hafnium titanate (P2₁), neutral point defect V_Hf, 24-atom supercell / DFT (PBEsol) (remark: doubtful: the run may have ended in a false, metastable or unconverged electronic or spin state) / net spin moment of the cell: 0.001 μB / largest spin moment on one atom: 0.000 μB